Compound  Symmetry  Case  Method  Remark  Result
Li2CoTi3O8  R-3m  -  PBE+U  -  ΔH_f -3.0 eV/atom
Hf3Ru2CoAs3  Amm2  -  MACE-MPA-0 (machine-learned potential)  without LO-TO splitting  highest optical phonon frequency at Γ 249 1/cm
NiAl2  P2_1/m  shear strain of +2.25% between the [100] and [010] directions  DFT (PBE)  -  mean nearest-neighbor separation 2.494 Å; shortest bond length from Ni to its first coordination sphere 2.488 Å; longest Ni–neighbour distance in the first coordination sphere 2.952 Å
Sc5InN6  P2/m  under uniaxial strain of -2% in the [010] direction  DFT (PBE)  -  a 5.594 Å; unit-cell parameter b 3.154 Å; c-axis length 7.890 Å; mass per unit volume 5.053 g/cm³; mean nearest-neighbor separation 2.235 Å; shortest bond length from N to its first coordination sphere 2.211 Å